Computed values

We ran r²SCAN+D3(BJ) on a nanosheet of SnO2 (tin(IV) oxide) (P-3m1) (layer count 2) and found that its ⟨dNN⟩ is 2.094 Å, its thickness t measured between outermost atomic centres is 6.566 Å and its mean interlayer d-spacing is 4.578 Å.
When a (001)-oriented surface of Ir2Si (Pnma) (t_film = 15.3 Å) is calculated with r²SCAN, the ⟨dNN⟩ is 2.414 Å, the film thickness measured between the outermost atomic centers is 13.86 Å and the shortest nearest-neighbor distance is 2.348 Å.